Computed values

Calculations on AlH(CH3) adsorbed on Al-terminated θ-CuAl2(001) precovered with 2.2 Me-amd per nm² (1.83 nm² cell, Me-amd: N,N'-dimethylacetamidinate) with rev-vdW-DF2 (remark: the layer has a lower arrangement that the search missed) yield a q_Bader(ads) of -0.04 e, a work function change upon adsorption, ΔΦ of 0.19 eV and a top harmonic vibrational frequency of the adsorbed species of 2997 cm-1. Calculations on a surface O atom (bonded to H and Si, and to Ta of the adsorbate; donating an H bond to O; level with the adsorbate-free surface's top heavy atom) beside intact adsorbed Ta(OMe)5 on α-cristobalite SiO₂(101) surface with 4.9 single silanol groups per nm² (areal coverage of 0.61 per square nanometer) with HSE06 ΔSCF on r²SCAN+rVV10 geometries (remark: its lab check passed, but had no case like this) yield an O 1s core ionization energy (relative to the vacuum level of the surface with no adsorbate, calibrated using one experimental peak) of 538.99 eV and a binding energy offset of the oxygen 1s photoemission peak from the substrate's own peak of 1.04 eV. Calculations on an I substitutional on P (IP) in GaAl₃P₄ (P4̄3m) (ordered alloy) with hybrid DFT (HSE06) (remark: a further charge may be stable) yield a most positive thermodynamically stable charge state of 2 e and a lower limit of the stable charge states of 0.00 e. With r²SCAN+rVV10, we obtain for a rearranged form of hydroxylated tetragonal SrTiO3(001), SrO-ended, with OH that bridge two Sr and lattice OH, after adsorbing 5.0 HF per nm² (1.21 nm² cell) (remark: a rebuilt layer, which a real surface needn't reach) a back bonds broken per computational cell of 2. With transition-state theory with Eckart tunneling on ωB97M-V//ωB97X-D3(BJ), we obtain for the gas-phase ligand exchange SnCl2 + Si(CH3)3(N(CH3)2) → Sn(N(CH3)2)Cl + SiCl(CH3)3 (remark: not checked against measurements) a log10(k∞/k_coll) at 100 °C of -14.8, a log10(k∞/k_coll) at 200 °C of -13.3, a log10(k∞/k_coll) at 300 °C of -12.2 and a log10(k∞/k_coll) at 400 °C of -11.4. With HISS, we obtain for an N dangling bond (backed by three Ga) with added F near the interface of Al2SiO5 on GaN(0001) (1.2 Å into the GaN from interface 2, the N face, (000-1), of GaN against Al2SiO5) (remark: one site in one model; the site was built around H, so may be tight; a lower structure may be missing; the passivant doesn't stay bonded at the defect; the defect moves or rebonds away from this site; its depth differs with its charge; not checked against measurements) an energy change upon passivation, with atoms supplied by or released as F₂ molecules and the Fermi energy at the center of the GaN bandgap (negative when exothermic) of -3.22 eV and a passivation reaction energy (negative if exothermic) from HF, releasing 1/2 H₂, Fermi level at mid-gap of GaN of -0.18 eV. Calculations on an O atom (bonded to C and Al, and to Al of the surface) of intact adsorbed AlMe2(OiPr) on amorphous Al₂O₃ surface at a coverage of 7.2 F atoms per nm² (areal coverage of 0.90 per square nanometer) with r²SCAN on r²SCAN+rVV10 geometries (remark: one small patch, and a learned potential made the glass; the surface is metastable, as it has a lower form; a bond of the surface opens) yield a ground-state Bader charge of O of -1.43 e, a Bader charge on O in the core-hole state, including the charge of the hole of -0.83 e and a screening electrons gained by the adsorbate with the core hole (Bader count, which overstates charge transfer) of 0.11. With HSE06 on r²SCAN geometries, we obtain for a Ga atom (bonded to 4 O; 3.74 Å from the defect) at an O vacancy holding one H (charge +1; as H on metal; the missing O was bonded to 1 In, 1 Ga and 1 Zn; nearest metals Ga at 1.9 Å, In at 2.2 Å, Zn at 2.2 Å, Ga at 3.4 Å and Ga at 3.6 Å) in amorphous In-Ga-Zn oxide (In:Ga:Zn = 1:4:1) (remark: such values missed their lab check; a learned potential made the glass) a ⁷¹Ga quadrupolar coupling constant C_Q of -12.2 MHz.